DFT results

gas-phase dissociation Hf(MeCp) → Hf + MeCp | r2SCAN-D4//ωB97X-D3(BJ) (remark: not checked against measurements; an atom's spin-orbit lowering may be too small) | BDE(0 K): 4.19 eV
gas-phase dissociation InBr3(SMe2) → InBr2(SMe2) + Br | r2SCAN-D4//ωB97X-D3(BJ) (remark: not checked against measurements) | BDE(0 K): 3.38 eV
vapor-phase elimination of atomic H from V(O)H3 to give V(O)H2 | CCSD(T)//ωB97X-D3(BJ) (remark: not checked against measurements; some of this molecule's thresholds have a large triples correction) | BDE(0 K): 2.27 eV
vapor-phase elimination of atomic Cl from MnCl3 to give MnCl2 | r2SCAN-D4//ωB97X-D3(BJ) (remark: not checked against measurements) | BDE(0 K): 2.23 eV
the gas-phase dissociation ZrF2(NMe2)2 → ZrF(NMe2)2 + F | B2GP-PLYP-D3(BJ)//ωB97X-D3(BJ) (remark: not checked against measurements) | BDE(0 K): 6.72 eV
the gas-phase dissociation VOBr3 → VBr3 + O | ωB97M-V//ωB97X-D3(BJ) (remark: not checked against measurements; unsure, as CCSD(T) disagrees; the double hybrid and the other functionals disagree) | BDE(0 K): 5.09 eV
homolytic cleavage of the Se–F bond in gaseous SeF | ωB97M-V//ωB97X-D3(BJ) (remark: not checked against measurements) | BDE(0 K): 3.44 eV
the gas-phase dissociation AlH2(NMe2) → AlH2 + NMe2 | ωB97M-V//ωB97X-D3(BJ) (remark: not checked against measurements) | BDE(0 K): 4.12 eV
gas-phase dissociation InMe(OH2) → InMe + H2O | ωB97M-V//ωB97X-D3(BJ) (remark: not checked against measurements) | BDE(0 K): 0.23 eV
Cr(CO)3 → Cr(CO)2 + CO (gas phase) | B2GP-PLYP-D3(BJ)//ωB97X-D3(BJ) (remark: not checked against measurements; a ground state's spin is unsure) | BDE(0 K): 1.35 eV
the gas-phase dissociation CuCp(NH3) → Cu(NH3) + Cp | PBE0-D3(BJ)//ωB97X-D3(BJ) (remark: not checked against measurements) | BDE(0 K): 3.09 eV
gas-phase dissociation Ga(O)Me → GaMe + O | B2GP-PLYP-D3(BJ)//ωB97X-D3(BJ) (remark: not checked against measurements) | BDE(0 K): 4.48 eV
homolytic cleavage of the Ge–S bond in gaseous GeS | B2GP-PLYP-D3(BJ)//ωB97X-D3(BJ) (remark: not checked against measurements; an atom's spin-orbit lowering may be too small) | BDE(0 K): 5.61 eV
gas-phase dissociation NMe2Pr → (CH3)2NCHCH2CH3 + H, parent molecule: N,N-dimethylpropylamine | PBE0-D3(BJ)//ωB97X-D3(BJ) (remark: not checked against measurements) | BDE(0 K): 3.70 eV
As(OH)2 → As(OH) + OH (gas phase) | CCSD(T)//ωB97X-D3(BJ) (remark: not checked against measurements) | BDE(0 K): 3.52 eV
gas-phase dissociation WO2(OiPr)2 → WO2(OiPr) + OiPr | PBE0-D3(BJ)//ωB97X-D3(BJ) (remark: not checked against measurements) | BDE(0 K): 4.66 eV
the gas-phase dissociation OsOF3 → OsOF2 + F | ωB97M-V//ωB97X-D3(BJ) (remark: not checked against measurements) | BDE(0 K): 3.48 eV
gas-phase dissociation TeH(OSiMe3) → Te(OSiMe3) + H | ωB97M-V//ωB97X-D3(BJ) (remark: not checked against measurements) | BDE(0 K): 2.56 eV
the gas-phase dissociation Ti(CH2SiMe3)Cl3 → Ti(CH2SiMe3)Cl2 + Cl | ωB97M-V//ωB97X-D3(BJ) (remark: not checked against measurements) | BDE(0 K): 4.05 eV
gas-phase dissociation TaCl3(OMe) → TaCl3 + OCH3 | PBE0-D3(BJ)//ωB97X-D3(BJ) (remark: not checked against measurements; a ground state's spin is unsure) | BDE(0 K): 4.42 eV
WF(OH) → WF + OH (gas phase) | ωB97M-V//ωB97X-D3(BJ) (remark: not checked against measurements; a ground state's spin is unsure) | BDE(0 K): 5.60 eV
the gas-phase dissociation SnFBr → SnBr + F | CCSD(T)//ωB97X-D3(BJ) (remark: not checked against measurements) | BDE(0 K): 5.06 eV
gas-phase dissociation SiH2(OiPr) → SiH2 + OiPr | r2SCAN-D4//ωB97X-D3(BJ) (remark: not checked against measurements) | BDE(0 K): 3.92 eV
the gas-phase dissociation PtF2 → PtF + F | PBE0-D3(BJ)//ωB97X-D3(BJ) (remark: not checked against measurements) | BDE(0 K): 4.51 eV
the gas-phase dissociation MoO2EtCl → Mo(O)EtCl + O | r2SCAN-D4//ωB97X-D3(BJ) (remark: not checked against measurements; a ground state's spin is unsure) | BDE(0 K): 6.83 eV
the gas-phase dissociation GeH2Me → GeHMe + H | ωB97M-V//ωB97X-D3(BJ) (remark: not checked against measurements) | BDE(0 K): 2.30 eV
gas-phase dissociation ZrCl3(OtBu) → ZrCl2(OtBu) + Cl | r2SCAN-D4//ωB97X-D3(BJ) (remark: not checked against measurements) | BDE(0 K): 5.05 eV
InCl3(CO) → InCl3 + CO (gas phase) | PBE0-D3(BJ)//ωB97X-D3(BJ) (remark: not checked against measurements) | BDE(0 K): 0.36 eV
gas-phase dissociation MoCl4(NMe2) → MoCl4 + NMe2 | ωB97M-V//ωB97X-D3(BJ) (remark: not checked against measurements) | BDE(0 K): 1.64 eV
gas-phase dissociation MoCpH(CO)2 → MoH(CO)2 + Cp | r2SCAN-D4//ωB97X-D3(BJ) (remark: not checked against measurements; a ground state's spin is unsure) | BDE(0 K): 4.09 eV
the gas-phase dissociation GaH2(SiMe3) → GaH2 + SiMe3 | r2SCAN-D4//ωB97X-D3(BJ) (remark: not checked against measurements) | BDE(0 K): 2.76 eV
gas-phase dissociation AlMe2(OiPr) → AlMe(OiPr) + CH3 | r2SCAN-D4//ωB97X-D3(BJ) (remark: not checked against measurements) | BDE(0 K): 3.24 eV